Simulation summary

DFT-r2SCAN run on RhW2 [No. 139] finished: mean Bader basin volume (W) = 15.1 Å³, mean Bader basin volume (Rh) = 15.2 Å³
r2SCAN+rVV10 run on CoCa [No. 166] finished: colour CIELAB (L*) = 74, colour CIELAB (a*) = -1, colour CIELAB (b*) = 1, colour CIELAB (C*) = 2
r2SCAN+rVV10 run on K2RbIBr4 [No. 15] finished: volume = 40 Å³/atom
r2SCAN+rVV10 run on Cu2MgSnTe4 [I-4] finished: electrons per atom (filled shells, Cu 3d) = 9.8, band centre from the valence band top (filled shells, Cu 3d) = -2.26 eV, electrons per atom (filled shells, Sn 5s) = 1.4, band centre from the valence band top (filled shells, Sn 5s) = -8.30 eV, electrons per atom (filled shells, Sn 5p) = 2.2, electrons per atom (filled shells, Te 5s) = 1.8
DFT-r2SCAN run on Pt2Ni2Co3 [No. 12] finished: site moments (Ni) = 0.82 μB, site moments (Pt) = 0.37 μB
DFT-r2SCAN run on PtNa2H4 [No. 139] finished: hole mass (in the ab plane) = 9.3 m_e, hole mass (along c) = 1.4 m_e
DFT-HSE06 run on La2Ni4InAs3 [P-4m2] finished: computed band gap with spin-orbit coupling = 0.00 eV
r2SCAN shifted to the HSE06 gap run on UBi6O12 [No. 148] finished: refractive index at long wavelengths = 2.24, electronic permittivity = 5.01, refractive index at 589 nm = 2.31, birefringence at long wavelengths = 0.028, birefringence at 589 nm = 0.031, Abbe number = 24